r2SCAN+rVV10 gives Na4Si5O12 in Ima2 a static permittivity of 4.6. DFT (r2SCAN) predicts that NaH2S(SeH) in Cc has an electronic permittivity by r2SCAN of 3.09. DFT (r2SCAN) predicts that Mg₂Ti₃B₂O₄ in P-6m2 has a harmonic heat capacity per volume at 298 K by r2SCAN of 3.13 MJ/(m³·K). r2SCAN+rVV10 gives K3AuO in Pm-3m a largest Brillouin figure n⁷p²/ρv of 25.9 10⁻⁹ m² s/kg, a change of the mean refractive index with pressure of 17.22 10⁻³ per GPa, a largest stress-optic coefficient of 65 per TPa and a largest acousto-optic figure of merit for longitudinal sound of 53.63 10⁻¹⁵ s³/kg. derived from G0W0@r2SCAN predicts that CsPt2S3 in R-3m (start: r²SCAN) has a theoretical mismatch between the G0W0 gap and 2.3 eV of 0.07 eV. DFT (r2SCAN) gives 3R-gallium(II) selenide a mean electron mass of 0.17 electron masses. Experimentally, GaSe (phase not stated) has an electron mass of 0.5 m_e (in the basal plane). DFT (r2SCAN) gives Pb₂WO₅ in C2/m a density of 7.98 g/cm³, an energy above competing phases of 5 meV/atom and a cohesive energy of 5.35 eV/atom. linear response in PBEsol gives ThRhH₆ in F-43m an electron-phonon coupling λ of 0.33.